DFT results

ωB97X-D3(BJ) run on the reactant complex of the gas-phase protolysis GeCl3OH + H2O → GeCl2(OH)2 + HCl, singlet finished: Ge-Cl distance (bond that the reaction breaks) = 2.13 Å, Ge-Cl Mayer bond order (bond that the reaction breaks) = 1.05, H-O distance (bond that the reaction breaks) = 0.97 Å, H-O Mayer bond order (bond that the reaction breaks) = 0.98, Ge-O distance (bond that the reaction forms) = 3.28 Å, Ge-O Mayer bond order (bond that the reaction forms) = 0.06